Simulation summary

Q: What does RPBE give for boundary diffusion of S along the commensurate (coincidence) Rh(111)/3C-SiC(111) interface, Si termination (4:3 coincidence cell, rotation angle 30°, SiC strained by 0.7% and 0.7%) (remark: the same calculation in r2SCAN missed its lab check; an idealized interface)?
A: The activation energy for migration of the S–vacancy pair on Rh sites along [$\bar{1}$01] is 0.92 eV, the activation energy for migration of the S–vacancy pair on Rh sites along [1$\bar{2}$1] is 0.92 eV, the E$_{m}$(S_i) along [$\bar{1}$01], interstitial or interstitialcy is 1.26 eV and the E$_{m}$(S_i) along [1$\bar{2}$1], interstitial or interstitialcy is 1.26 eV.